Simulation summary

According to LAK, cubic potassium hexafluorochromate(IV) in Fm-3m, no. 225 has a magnetic moment of 0.2 Bohr magnetons per atom.